Computed values

* InGaS$_{2}$ [No. 15]: PET-OMat-S (machine-learned potential) elastic Debye temperature 160.8 K
* NbN [P-62m]: HSE12s+SOC density of states within about 0.4 eV of the Fermi level 0.107 states/eV per atom
* hexagonal Fe$_{3}$Ge, (10$\bar{1}$0) surface, 8.8 Å film: DFT-r2SCAN (remark: doubtful: it includes the strain energy of another functional's geometry) surface energy 1.43 J/m2
* Y$_{3}$MnAl$_{3}$Ge$_{2}$ [No. 189], (10$\bar{1}$0) surface, 11.9 Å film: MS0 (remark: not the ground state; doubtful: it includes the strain energy of another functional's geometry) surface energy 1.24 J/m2
* TaSn$_{2}$ [No. 180], (0001) surface, 4.9 Å film: DFT-PBEsol work function 4.22 eV
* Ca$_{3}$Pd$_{2}$Au [No. 65]: MS-B86bl theoretical band gap 0.00 eV
* SrGeOSe$_{2}$ [No. 19], (100) surface, 7.0 Å film: DFT-r2SCAN surface energy 0.50 J/m2
* YSeF [P21/m], Sb substituting for Se (site 4 of 4), 1 in 16: DFT (LDA) theoretical gap between filled and empty levels 0.000 eV
* Ge$_{2}$Bi$_{2}$S$_{5}$ [No. 164]: TPSS hole mass (harmonic mean over directions) 0.394 m_e
* Pt2Sn3 [P63/mmc], Ag substituting for Pt, 25% Ag: DFT-HSE06 density of states within about 0.4 eV of the Fermi level 0.289 states/eV per atom
* In$_{3}$SeF$_{7}$, neutral point defect $\mathrm{V_{F}}$ (site 1 of 3) in a sheet, 33-atom cell: DFT-HSE06 theoretical widest gap near the Fermi level 3.748 eV, largest spin moment on one atom 0.110 μB
* CaCu$_{2}$Si [No. 194]: WC (remark: doubtful: it includes the strain energy of another functional's geometry) formation energy -0.32 eV/atom